Calculated properties

rev-vdW-DF2 gives the reaction Ru(cyclo[CCHCHCHCH])(Cp)* → Ru(Cp)* + cyclo[CCHCHCHCH]* on Ru(10-11) (remark: this method puts whole depositions too far uphill) a reaction energy (each species adsorbed separately) of -0.05 eV.